Formula; Space group; Case; Method; Remark; Result; lab value
AuCu3Zn4; P4/mmm; +4.5% shear strain between [100] and [001]; TM; -; mean density of states in a window of roughly ±0.2 eV centred on E_F 0.258 states/eV per atom; -
YNiB2; Amm2; +1.5% uniaxial strain along [100]; PBEsol; -; "mean density of states in a window of roughly ±0.2 eV centred on E_F 0.663 states/eV per atom; mean magnitude of the group velocity on the Fermi surface 2.569 10⁵ m/s; ΔE vs. the undeformed cell 1.516 meV atom⁻¹; longitudinal stress in uniaxial tension (+) or compression (−) 2.421 GPa"; -
Nb2WSi6; C222; at the lattice parameters of V2WSi6; PBEsol; -; mean density of states in a window of roughly ±0.2 eV centred on E_F 0.314 states/eV per atom; -
Fe3Ga; Immm; -1% uniaxial strain along [010]; PBEsol+SOC; -; "mean density of states in a window of roughly ±0.2 eV centred on E_F 0.702 states/eV per atom; largest single-site spin moment (m_max) 2.346 Bohr magnetons; largest orbital moment magnitude on any atom 0.073 Bohr magnetons"; unstrained Fe3Ga (Fm-3m): ordered moment = 1.5 μB (for Fe, 298 K, site A)
Y3NiAl5; P-62m; -; PBEsol; -; "mean density of states in a window of roughly ±0.2 eV centred on E_F 0.346 states/eV per atom; Voigt–Reuss–Hill shear modulus 63.36 GPa; Young's modulus E in the Hill approximation 153.1 GPa; single-crystal elastic constant C11 157.8 GPa; single-crystal elastic constant C12 47.77 GPa; single-crystal elastic constant C13 58.77 GPa"; -
SrCa2LaRh; P4/mmm; on the lattice of SrCa2LaNi; LDA; -; mean density of states in a window of roughly ±0.2 eV centred on E_F 0.829 states/eV per atom; -
MoGeO2; C2/m; -; MGGAC; doubtful; mean density of states in a window of roughly ±0.2 eV centred on E_F 0.335 states/eV per atom; -
CsCl-type TiRe; -; -; HSE06; -; "mean density of states in a window of roughly ±0.2 eV centred on E_F 0.674 states/eV per atom; mean magnitude of the group velocity on the Fermi surface 6.753 10⁵ m/s"; -
EuTi2Ir2; I4/mmm; at the lattice parameters of CaTi2Ir2; r2SCAN; -; "mean density of states in a window of roughly ±0.2 eV centred on E_F 1.104 states/eV per atom; DOS spin polarization near E_F 46.39 %; largest single-site spin moment (m_max) 6.839 Bohr magnetons"; -
W2P3; P-6m2; -; LAK; -; mean density of states in a window of roughly ±0.2 eV centred on E_F 0.216 states/eV per atom; -
MoPtNi2; I-4m2; -; LDA; -; "mean density of states in a window of roughly ±0.2 eV centred on E_F 0.796 states/eV per atom; mean magnitude of the group velocity on the Fermi surface 3.015 10⁵ m/s"; -
ordered Ti3Ge0.5Si0.5; P-6m2; -; r²SCAN+SOC; -; mean density of states in a window of roughly ±0.2 eV centred on E_F 0.829 states/eV per atom; -
FeSi2; P4/mmm; -; HISS; -; "mean density of states in a window of roughly ±0.2 eV centred on E_F 0.228 states/eV per atom; mean magnitude of the group velocity on the Fermi surface 3.551 10⁵ m/s"; -
Mo5Al; Cmmm; -; HSE06; -; mean density of states in a window of roughly ±0.2 eV centred on E_F 0.771 states/eV per atom; -
BaCdCu2P2; P-3m1; -; PBEsol; -; "mean density of states in a window of roughly ±0.2 eV centred on E_F 0.134 states/eV per atom; Voigt–Reuss–Hill shear modulus 33.43 GPa; Young's modulus E in the Hill approximation 88.52 GPa; single-crystal elastic constant C11 167.1 GPa; single-crystal elastic constant C12 55.74 GPa; single-crystal elastic constant C13 56.76 GPa"; -
Sn2CGe; P63mc; (10-10) in-plane biaxial strain of -2.4%; r²SCAN+SOC; -; "mean density of states in a window of roughly ±0.2 eV centred on E_F 0.144 states/eV per atom; ΔE vs. the undeformed cell 13.07 meV atom⁻¹; mean biaxial stress (tension positive) -4.123 GPa"; -
HfZrPtTe6; P3m1; -; LDA; -; mean density of states in a window of roughly ±0.2 eV centred on E_F 0.318 states/eV per atom; -
Cd2Sn2SeTe3; R3m; -; r2SCAN; -; "mean density of states in a window of roughly ±0.2 eV centred on E_F 0.098 states/eV per atom; Voigt–Reuss–Hill shear modulus 23.11 GPa; Young's modulus E in the Hill approximation 60.25 GPa; single-crystal elastic constant C11 81.94 GPa; single-crystal elastic constant C12 35.75 GPa; single-crystal elastic constant C13 37.37 GPa"; -
ZrNbRu2; P4/mmm; -; SCAN+rVV10; -; "mean density of states in a window of roughly ±0.2 eV centred on E_F 0.918 states/eV per atom; mean magnitude of the group velocity on the Fermi surface 2.880 10⁵ m/s"; -
WAu; Cmme; at the lattice parameters of NbAu; PBEsol; -; "mean density of states in a window of roughly ±0.2 eV centred on E_F 0.680 states/eV per atom; mean magnitude of the group velocity on the Fermi surface 5.313 10⁵ m/s"; -
La2BiO2; I4/mmm; -; LDA; -; mean density of states in a window of roughly ±0.2 eV centred on E_F 0.155 states/eV per atom; -
La2AuGe; Fm-3m; -; mBEEF; -; "mean density of states in a window of roughly ±0.2 eV centred on E_F 1.224 states/eV per atom; mean magnitude of the group velocity on the Fermi surface 2.537 10⁵ m/s"; -
RuCo2Ga3; P4/mmm; -; r2SCAN; -; "mean density of states in a window of roughly ±0.2 eV centred on E_F 0.420 states/eV per atom; Voigt–Reuss–Hill shear modulus 101.5 GPa; Young's modulus E in the Hill approximation 261.7 GPa; single-crystal elastic constant C11 308.4 GPa; single-crystal elastic constant C12 152.3 GPa; single-crystal elastic constant C13 154.4 GPa"; -
NiPd3In2; P-3m1; -; r2SCAN; -; mean density of states in a window of roughly ±0.2 eV centred on E_F 0.407 states/eV per atom; -